First-principles data

Calculations on the cleavage of adsorbed SiH3Cl to adsorbed SiH2Cl plus adsorbed H on Ru/Si-terminated CsCl-type RuSi(110) precovered to 6.2 CO per nm² (0.97 nm² surface supercell) with harmonic transition-state theory on r²SCAN+rVV10//rev-vdW-DF2 (remark: the same calculation in rev-vdW-DF2 missed its lab check on clean surfaces' barriers) yield a log10 of the reverse rate constant in s⁻¹ at 300 °C, per site at unit coverages of 3.5 and a log10 of the reactive sticking probability at 300 °C, assuming no blocking by the layer of 0.0. Calculations on the reaction Ni(dmap)2* → Ni(CH3N(CH3)CH2C(CH3)O)(dmap)* + H* on Ni(111) (dmap: 1-dimethylamino-2-propoxide) with harmonic transition-state theory on RPBE//rev-vdW-DF2 yield a log10 of the reverse rate constant in s⁻¹ at 300 °C, per site at unit coverages of 10.5 and a log₁₀ of the surface reaction probability per collision from the gas phase at 300 °C of -10.1. Calculations on Si3H8(ad) → SiH3SiH2SiH2(ad) + H(ad) on Co/Si-terminated CoSi(100) precovered with PF3 at 4.3 × 10¹⁴ cm⁻² (1.17 nm² surface supercell) with harmonic transition-state theory on optB88-vdW//rev-vdW-DF2 (remark: the same calculation in rev-vdW-DF2 missed its lab check on clean surfaces' barriers; an adsorbed state may be short-lived) yield a log10 of the reverse rate constant in s⁻¹ at 300 °C, per site at unit coverages of 11.4. Calculations on the fragmentation of surface-bound SiI3OCH3 into CH3O and SiI3 adsorbates on ZrSi2(021) (Si as the terminating layer, unit cell edges c < a < b) with harmonic transition-state theory on RPBE//rev-vdW-DF2 (remark: the path may rise further; only an estimate, as no saddle converged; further bonds break past the saddle) yield a log10 of the reverse rate constant in s⁻¹ at 300 °C, per site at unit coverages of 1.5 and a log₁₀ of the surface reaction probability per collision from the gas phase at 300 °C of -11.3.